Calculated properties

| Crystal | Space group | Case | Functional | Remark | Result |
|---|---|---|---|---|---|
| trigonal ordered Rb0.5Na0.5PbAs(11-20) slab | #156 | 10.7 Å film | MS1 | doubtful: it includes the strain energy of another functional's geometry | surface energy γ 0.37 J m-2 |
| rhombohedral BiBaO3 | - | Ge_Bi (site 2 of 2), 1 in 6 | PBEsol | - | substitution energy E_sub -1.45 eV |
| tetragonal Bi4Ag3YBa2 | #115 | Y_Ba[0], 30-atom cell | rev-vdW-DF2 | - | density of states within about 0.4 eV of the Fermi energy 0.425 states/eV per atom |
| monoclinic ordered In0.375Ga0.5Al0.125Sb | #8 | Al_In[0] (site 2 of 3), 48-atom cell | PBE0 | - | theoretical largest spacing between adjacent energy levels near the Fermi level 0.930 eV; theoretical E_LUMO − E_HOMO 0.930 eV |
| Ag2In2GeSe6 | Cc | V substituting for Ge, 1 in 4 | r²SCAN+D3(BJ) | doubtful: it includes the strain energy of another functional's geometry | substitution energy E_sub -0.70 eV |
| tetragonal ordered ZrSn0.5Si0.5Te | #115 | V_Te[0], 24-atom cell | HSE06 | - | theoretical E_LUMO − E_HOMO 0.000 eV |
| orthorhombic Au4Pd3Y(100) slab | #71 | 7.9 Å film | PBEsol | - | density of states within about 0.2 eV of the Fermi energy 0.375 states/eV per atom |
| orthorhombic CrLaS3(010) slab | #62 | 3.8 Å film | HSE06 | - | theoretical energy gap 1.00 eV |
| monoclinic Sc5O2 | #15 | - | HSEsol | - | density of states within about 0.4 eV of the Fermi energy 0.671 states/eV per atom |
| monoclinic NiCoPdPt3Si6 | #6 | - | HSE06 | - | density of states within about 0.4 eV of the Fermi energy 0.109 states/eV per atom |
| tetragonal Ga2CuPd3(110) slab | #123 | 8.9 Å film | r²SCAN+SOC | - | electron work function 4.80 eV |
| monoclinic Al6Ti(100) slab | #12 | 9.5 Å film | HSEsol | doubtful: it includes the strain energy of another functional's geometry | surface energy γ 1.09 J m-2 |
| Ba2Ga3Si | P-6m2 | (11-20) surface, 4.3 Å film | r²SCAN+SOC | doubtful: it includes the strain energy of another functional's geometry | surface energy γ 0.74 J m-2 |
| monoclinic Cu4LaSi2 | #10 | - | PBEsol | - | V/N 15.3 A^3/atom |
| orthorhombic Ni3Co3GeSi5 | #25 | - | PBEsol | - | theoretical energy gap 0.00 eV |
| CoPd2PtNi8B4 | Cm | - | r2SCAN | - | density 10.09 g/cc; average nearest-neighbor distance 2.066 Å; lattice constant a 5.853 Å; unit-cell parameter b 13.36 Å; lattice parameter c 4.375 Å; angle β between the conventional lattice vectors a and c 109.4 deg |
| trigonal ordered InSe0.875S0.125 | #156 | V_In[0] (site 2 of 8), 48-atom cell | HSE06+D3(BJ) | doubtful | net spin magnetization integrated over the cell 0.500 Bohr magnetons; maximum local spin moment 0.036 Bohr magnetons |
| cubic SnIrMnTi | #216 | - | PET-OMat-S (machine-learned potential) | - | longitudinal wave velocity of the polycrystalline aggregate 5.455 km/s; S-wave velocity of the polycrystalline material 2.950 km/s; θD^el 396.5 K |
| tetragonal Ir5Mo4Mg(101) slab | #123 | 11.0 Å film | r2SCAN | - | average nearest-neighbor distance 2.641 Å; z_max − z_min of the slab's atomic positions 10.34 Å; minimum nearest-neighbour distance 2.537 Å |
| Y5Nb2O12 | C2/m | - | r2SCAN | - | density of states within about 0.4 eV of the Fermi energy 0.081 states/eV per atom |
| Hf2GaAs3 | P-4m2 | Al substituting for Ga, 1 in 8 | SevenNet-l3i5 (machine-learned potential) | - | substitution energy E_sub 0.07 eV |
| triclinic Al2Ag2Mg | #2 | - | PBEsol | - | V/N 17.2 A^3/atom |
| hexagonal PdIrMg4Ge2 | #187 | - | SevenNet-l3i5 (machine-learned potential) | - | polycrystalline shear modulus in the Voigt-Reuss-Hill approximation 23.58 GPa; Young's modulus E in the Hill approximation 64.89 GPa; C11 144.4 GPa; C12 104.1 GPa; C13 51.72 GPa; C33 110.5 GPa |
| monoclinic SnV2ZrSe8 | #5 | two-dimensional (2D) nanosheet, 1 layer | rMS-RPBEl | - | magnetization M 0.18 μB/atom |